First-principles data

PBEsol on HSE06 geometries predicts that interstitial H next to interstitial H in cubic Y2O3 (Ia-3) (charge +1, spin 1/2, about C1 symmetry) (remark: this charge is never the stable one) has an integrated spin density summed over all H sites of 0.50 electrons, an integrated spin density summed over all O sites of 0.48 electrons and an integrated spin density summed over all Y sites of 0.02 electrons.
HSE06 gives Sc on Hf's site next to interstitial H in monoclinic HfO2 (P21/c) (charge -1, spin 1/2, about C1 symmetry) (remark: this charge is never the stable one) an integrated spin density summed over all H sites of 0.18 electrons, an integrated spin density summed over all Hf sites of 0.50 electrons, an integrated spin density summed over all O sites of 0.32 electrons and an integrated spin density summed over all Sc sites of 0.01 electrons.
r²SCAN on HSE06 geometries gives the La–H complex (La_Zr–H_i) in ordered Hf0.5Zr0.5O2 (Pc, no. 7) (polar orthorhombic, layer-by-layer Hf/Zr ordering on (001), defect charge -1, total spin 1/2, defect point group ≈ C1) (remark: this charge is never the stable one) an integrated spin density summed over all H sites of 0.01 electrons, an integrated spin density summed over all Hf sites of 0.12 electrons, an integrated spin density summed over all La sites of 0.00 electrons, an integrated spin density summed over all O sites of 0.29 electrons and an integrated spin density summed over all Zr sites of 0.58 electrons.
HSE06 gives the La–H complex (La_Hf–H_i) in hafnon (hafnium silicate) (defect charge -1, electron spin 1/2, point symmetry ~C1) (remark: this charge is never the stable one) an integrated spin density summed over all H sites of 0.60 electrons, an integrated spin density summed over all Hf sites of 0.02 electrons, an integrated spin density summed over all La sites of 0.00 electrons, an integrated spin density summed over all O sites of 0.38 electrons and an integrated spin density summed over all Si sites of 0.00 electrons.